Simulation summary

ωB97M-V/SMD//B3LYP-D4 predicts that Si–H bond oxidation in Si(OH)₂F-H by aqueous peracetic acid (PAA) (with 3 more explicit water molecules and 1 mol dm⁻³ etchant, oxidation in more than one step, not the most favourable route found) (remark: this method missed its lab check; probably too high, as this functional overestimates saddles with a long O-O bond) has an activation free energy at 25 °C (largest rise from the reactants or any earlier minimum) of 104.4 kJ/mol.
r2SCAN-D4/SMD//B3LYP-D4 gives the aqueous wet-etch step in which HF breaks the Si-Br bond of SiH₂(SiH₃)-Br (a cluster model for silicon previously etched with a halogen) (3 additional explicit H₂O, etchant at 1 mol L⁻¹, alternative pathway (direct, no adduct) rather than the lowest found) (remark: this method missed its lab check) an activation free energy at 25 °C (largest rise from the reactants or any earlier minimum) of 30.4 kJ/mol.
PBE0-D3(BJ)/SMD//B3LYP-D4 gives the breaking of the Si-N bond by HF₂⁻(aq) in SiN_x modeled as the cluster Si(NH₂)₂F-NHSiH₃ (extra explicit waters: 6, etchant: 1 M, mechanism: associative) (remark: this method missed its lab check; probably overstates the barrier, as another protonated group would leave first; ωB97M-V's Si-N barriers are far below those from measured etch rates) an activation free energy at 25 °C (largest rise from the reactants or any earlier minimum) of 46.6 kJ/mol and a log10 of the per-bond transition state theory rate in s⁻¹ at 25 °C in 1 M etchant of 4.6.
ωB97M-V/SMD//B3LYP-D4 predicts that Al-O bond breaking by H₃PO₄(aq) in Al₂O₃ modeled as an Al(OH)₂(H₂O)-OAl(OH)₂(H₂O) cluster (1 M etchant, 3 more waters treated explicitly, bond from the metal to the incoming group forms first) (remark: this method missed its lab check; the metal has fewer neighbors than in many solids, so may react far more easily than its film; the metal may hold too few waters; ωB97M-V's barriers on metals are below measured ones; forms with a further bridge, which can be much lower, were left out) has an activation free energy at 25 °C (largest rise from the reactants or any earlier minimum) of 51.7 kJ/mol and a log10 of the per-bond transition state theory rate in s⁻¹ at 25 °C in 1 M etchant of 3.7.